Calculated properties

Nb5Se8Sn (No. 12), (2 0 1) surface plane, top layer half a layer of Sn, then Se
functional: DFT-r2SCAN
E_vac − E_F: 4.20 eV

LaMoO4 (No. 15), (0 1 0) surface plane, top layer 2 O, then La
functional: r2SCAN+U
surface energy: 0.74 J/m^2

Al0.733Ru0.267P (F-43m), random alloy
functional: DFT-r2SCAN
mean atomic volume: 19.8 A^3/atom

NbPdZr2 (No. 123), (1 0 1) surface plane, top layer Zr, then Pd
functional: DFT-r2SCAN
E_vac − E_F: 3.33 eV